Relaxed structures from a DFT study of cleavage through a sheet of In on Ga sites in the (10-10) plane of GaN (P63mc); wurtzite structure, 1.51 In per nm² or 1 per 4 primitive cells of the plane, neutral cell, cut between atomic planes 1.84 Å apart, with Ga and N outermost on both sides

They can include metastable forms, forms that only their symmetry keeps from distorting, and reference structures, such as a clean host or a free molecule. Many lattices were held, and may come from another functional. Learned potentials proposed many of the starting structures, and made any amorphous part.

A slab (31 Ga, 1 In and 32 N atoms), relaxed in r2SCAN with the first 16 atoms held:
64
Lattice="6.3748 -5.1918 0 6.3748 5.1918 0 0 0 21.7" pbc="T T F"
N 6.375 -4.552 9.93
Ga 3.187 -2.597 9.93
Ga 6.375 -2.597 9.93
N 3.187 0.64 9.93
N 6.375 0.64 9.93
N 9.562 0.64 9.93
Ga 3.187 2.595 9.93
Ga 6.375 2.595 9.93
N 3.187 -1.956 11.771
N 6.375 -1.956 11.771
N 9.562 -1.956 11.771
Ga 0 -0.001 11.771
Ga 3.187 -0.001 11.771
Ga 6.375 -0.001 11.771
Ga 9.562 -0.001 11.771
N 6.375 3.235 11.771
N 3.188 -1.967 6.287
N 6.375 -1.967 6.287
N 9.563 -1.967 6.287
N 6.374 3.225 6.287
Ga 3.188 -0.17 6.526
Ga 6.374 -0.17 6.526
Ga 9.562 -0.171 6.526
Ga 6.374 5.021 6.526
Ga 4.781 -2.588 7.084
Ga 7.968 -2.588 7.083
Ga 4.781 2.603 7.085
Ga 7.969 2.604 7.083
N 1.593 0.653 7.153
N 4.781 0.653 7.157
N 7.969 0.653 7.153
N 11.156 0.653 7.156
N 4.781 -1.972 9.024
N 7.968 -1.971 9.024
N 4.781 3.221 9.025
N 7.968 3.22 9.024
Ga 1.595 -0.026 9.056
Ga 4.781 -0.027 9.061
Ga 7.967 -0.026 9.056
Ga 11.156 -0.027 9.058
Ga 4.781 -2.637 12.642
Ga 7.967 -2.618 12.648
N 4.781 0.646 12.632
Ga 4.781 2.572 12.637
Ga 7.97 2.574 12.648
N 1.597 0.626 12.696
N 7.965 0.626 12.696
N 11.156 0.612 12.671
N 7.921 -1.936 14.544
N 4.781 3.218 14.545
N 8.016 3.256 14.544
N 4.781 -2.089 14.567
Ga 1.594 0.01 14.643
Ga 7.968 0.01 14.643
Ga 11.156 -0.021 14.594
In 4.781 0.011 14.767
Ga 6.389 -2.856 15.193
Ga 9.548 2.336 15.193
Ga 3.15 2.488 15.218
Ga 6.412 2.488 15.218
N 6.357 -4.646 15.444
N 9.58 0.546 15.444
N 3.039 0.725 15.618
N 6.523 0.725 15.618

A slab (31 Ga, 1 In and 32 N atoms), relaxed in r2SCAN with the first 16 atoms held:
64
Lattice="6.3748 -5.1918 0 6.3748 5.1918 0 0 0 21.7" pbc="T T F"
N 6.375 -4.552 9.93
Ga 3.188 -2.597 9.93
Ga 6.375 -2.597 9.93
N 3.188 0.64 9.93
N 6.375 0.64 9.93
N 9.562 0.64 9.93
Ga 3.188 2.595 9.93
Ga 6.375 2.595 9.93
N 3.188 -1.956 11.771
N 6.375 -1.956 11.771
N 9.562 -1.956 11.771
Ga 0 -0.001 11.771
Ga 3.188 -0.001 11.771
Ga 6.375 -0.001 11.771
Ga 9.562 -0.001 11.771
N 6.375 3.235 11.771
N 3.187 -1.971 6.28
N 6.375 -1.971 6.28
N 9.562 -1.971 6.28
N 6.375 3.22 6.28
Ga 3.188 -0.176 6.526
Ga 6.375 -0.176 6.527
Ga 9.562 -0.176 6.526
Ga 6.375 5.016 6.526
Ga 4.781 -2.591 7.079
Ga 7.969 -2.591 7.079
Ga 4.781 2.601 7.079
Ga 7.969 2.601 7.079
N 1.594 0.649 7.154
N 4.781 0.649 7.154
N 7.969 0.649 7.154
N 11.156 0.649 7.154
N 4.781 -1.973 9.02
N 7.968 -1.973 9.02
N 4.781 3.219 9.02
N 7.968 3.219 9.02
Ga 1.594 -0.028 9.057
Ga 4.782 -0.028 9.058
Ga 7.968 -0.028 9.058
Ga 11.156 -0.028 9.057
Ga 4.782 2.575 12.635
Ga 7.968 2.575 12.635
Ga 4.785 -2.62 12.66
Ga 7.965 -2.62 12.66
N 1.589 0.623 12.695
N 4.78 0.632 12.669
N 7.969 0.632 12.669
N 11.161 0.623 12.695
N 4.698 -1.911 14.52
N 8.051 -1.911 14.52
N 4.802 3.229 14.533
N 7.948 3.229 14.533
Ga 1.592 -0.012 14.634
Ga 4.76 0.019 14.594
Ga 7.99 0.019 14.594
Ga 11.158 -0.012 14.634
Ga 3.22 2.424 15.169
Ga 6.375 2.404 15.188
Ga 9.529 2.424 15.169
N 3.18 0.633 15.433
N 6.375 0.593 15.412
N 9.569 0.633 15.433
N 6.375 -4.752 15.547
In 6.375 -2.724 15.499

A periodic cell of the crystal with a sheet of the guest (31 Ga, 1 In and 32 N atoms), relaxed in r2SCAN with its height free:
64
Lattice="6.3748 -5.1918 0 6.3748 5.1918 0 0 0 11.1068" pbc="T T T"
N 3.194 -1.957 0.917
N 9.559 -1.957 0.917
Ga 3.187 0.001 0.922
Ga 6.376 0.027 0.95
Ga 9.566 0.001 0.922
N 6.376 3.205 0.924
Ga 6.376 5.157 0.938
N 6.376 -1.907 1.072
Ga 4.777 2.595 1.849
Ga 7.976 2.595 1.849
Ga 4.77 -2.594 1.887
Ga 7.982 -2.594 1.887
N 1.592 0.637 1.853
N 4.77 0.646 1.858
N 7.983 0.646 1.858
N 11.161 0.637 1.853
N 4.772 -1.955 3.722
N 7.98 -1.955 3.722
Ga 1.594 0.002 3.701
Ga 4.78 0 3.702
Ga 7.973 0 3.702
Ga 11.159 0.002 3.701
N 4.786 3.238 3.689
N 7.966 3.238 3.689
N 6.376 -4.55 4.628
Ga 6.376 -2.593 4.629
N 3.187 0.642 4.622
N 6.376 0.64 4.622
N 9.565 0.642 4.622
Ga 3.201 2.597 4.62
Ga 6.376 2.598 4.616
Ga 9.551 2.597 4.62
N 3.172 -1.952 6.449
N 9.58 -1.952 6.449
Ga 6.376 -5.188 6.474
N 6.376 -1.958 6.476
Ga 3.187 0.002 6.463
Ga 6.376 0.001 6.468
Ga 9.565 0.002 6.463
N 6.376 3.241 6.46
Ga 4.759 -2.592 7.371
Ga 7.993 -2.592 7.371
N 1.598 0.639 7.403
N 4.782 0.649 7.383
N 7.971 0.649 7.383
N 11.155 0.639 7.403
Ga 4.786 2.599 7.384
Ga 7.966 2.599 7.384
N 4.658 -1.901 9.17
N 8.094 -1.901 9.17
Ga 1.607 -0.037 9.24
Ga 4.758 0.033 9.23
Ga 7.994 0.033 9.23
Ga 11.145 -0.037 9.24
N 4.795 3.205 9.235
N 7.957 3.205 9.235
N 6.376 -4.701 10.181
In 6.376 -2.585 10.181
N 3.174 0.645 10.184
N 6.376 0.613 10.18
N 9.578 0.645 10.184
Ga 3.212 2.598 10.172
Ga 6.376 2.587 10.175
Ga 9.541 2.598 10.172
